DFT results

[r2SCAN] D03 Fe3Ga: density ρ = 8.10 g/cm3, decomposition energy ΔEd (compound minus competing phases) = 65 meV/atom, E_coh = 4.27 eV per atom, total DOS at the Fermi energy = 1.19 per eV per atom